crystal; symmetry; functional; result
La3GeN; P4/mbm, No. 127; r2SCAN+rVV10; "imaginary dielectric function ε_2 (interband only) at 3 eV 13; imaginary dielectric function ε_2 (interband only) at 5 eV 7.0"
olivine CoPO4; -; r2SCAN+U; "average atomic basin volume of cobalt from Bader analysis 8.0 Å^3; average atomic basin volume of phosphorus from Bader analysis 2.8 Å^3; average atomic basin volume of oxygen from Bader analysis 14.1 Å^3"